First-principles data

Mg₃Y₃Au₂Cu in P-62m, no. 189, under biaxial strain of +1.2% in the (11-20) plane by r²SCAN → calculated band-gap energy 0.00 eV
ScF₃ in P6₃/mmc, no. 194, using the YF₃ cell parameters by HSE → calculated band-gap energy 6.31 eV
Co₃P in I-4, no. 82 by r²SCAN (remark: doubtful) → cell volume per atom 10.6 A^3/atom
C₄Cl₄S₃ in P-1, no. 2, external pressure of 1.5 GPa by r2SCAN+D3(BJ) → longest Cl–neighbour distance in the first coordination sphere 2.069 Å, (V − V0)/V0 -9.280 %
BaCeCo₂O₆ in P4/mmm, no. 123, external pressure of 6 GPa by PET-OMat-S (machine-learned potential) → cell volume per atom 11.1 A^3/atom
MgPbSSe in R3m, no. 160, uniaxial strain ∥ [0001]: -1.2% by GGA-PBEsol → ⟨ε⊥⟩ 0.408 %
Ti₃S in P6₃22, no. 182 by HISS+SOC → calculated band-gap energy 0.00 eV [experimental value: Ti3S (phase not stated): band gap = 0 eV (metallic, no gap)]
CaMgSb in I4/mmm, no. 139, under uniaxial strain of -3% in the [001] direction, other dimensions fixed by GGA-PBEsol → average DOS within approximately ±0.2 eV of the Fermi level 0.259 states/eV per atom, strain energy Es 7.899 meV/atom, uniaxial tensile stress (negative in compression) -3.301 GPa
C₄N₅S₃ in P-1, no. 2 by DFT-LDA → average DOS within approximately ±0.4 eV of the Fermi level 0.186 states/eV per atom
CsMg₃ZnPAs₂ in Pmm2, no. 25, under biaxial strain of -1% in the (010) plane by GGA-PBEsol → cell volume per atom 24.2 A^3/atom
In₄Ga₃P₆Sb in R3m, no. 160 by PET-OMat-S (machine-learned potential) → bulk modulus 59 GPa
NaIBr in Cm by GGA-PBEsol → cell volume per atom 33.6 A^3/atom
C₁₆H₈Br₂P₂O₂ in P2₁/c, no. 14 by rVV10 (remark: doubtful: the cells may differ in a second way, such as a distortion that only some of them made, so their differences needn't come from the stated change) → min. optical phonon freq. at Γ (imag. as negative) 12.58 1/cm
Fe₄CoIn₅ in P4/mmm, no. 123 by SevenNet-l3i5 (machine-learned potential) → bulk modulus 144 GPa
Ag₁₀AlCd in C2/m, no. 12, under biaxial strain of -0.75% in the (010) plane by GGA-PBEsol → cell volume per atom 16.6 A^3/atom
ordered ZnS₀.₂₅Se₀.₂₅Te₀.₅ in C2/m, no. 12 by r²SCAN → formation enthalpy -0.37 eV/atom
Ta₅WCo₄ in P4/mmm, no. 123 by r2SCAN+rVV10 (remark: doubtful: a missing or small moment may come from starting with too little spin, or none) → cell volume per atom 14.4 A^3/atom
Cd3Hg2ZnTe6 in P3m1 by GGA-PBEsol → elastic stiffness c44 12.45 GPa, ν_VRH 0.346, polycrystalline P-wave velocity 3.079 km/s, polycrystalline transverse sound velocity 1.494 km/s, Debye temperature from elastic constants 155.8 K
RuCo₃ in P4/mmm, no. 123, using the MnCo₃ cell parameters by GGA-PBEsol → average nearest-neighbor distance 2.402 Å
Mg4HgPbSe4Te2 in Cm by SCAN+rVV10 → directionally averaged hole effective mass (harmonic mean) 1.008 m₀
HfV₂WO₁₀ in P4, no. 75, external pressure of 10 GPa by r²SCAN (remark: doubtful: two programs disagree under PBEsol) → optical reflectivity at a wavelength of 589 nm 21.43 %, extinction coefficient at 193 nm 1.083
Y5NiSe4 in I4/m, +1.6% biaxial strain in the (001) plane by r²SCAN → average DOS within approximately ±0.2 eV of the Fermi level 0.710 states/eV per atom, strain energy Es 6.051 meV/atom, average in-plane stress (tensile positive) 2.354 GPa
Mg₃Y₂CuAu in Amm2, no. 38 by PET-OMat-S (machine-learned potential) → cell volume per atom 23.4 A^3/atom
Mg₃Cd₂ZnO₆ in P3m1, no. 156 by GGA-PBEsol → elastic stiffness c33 173.1 GPa, elastic stiffness c44 24.08 GPa, ν_VRH 0.383, polycrystalline P-wave velocity 5.664 km/s, polycrystalline transverse sound velocity 2.471 km/s, Debye temperature from elastic constants 350.9 K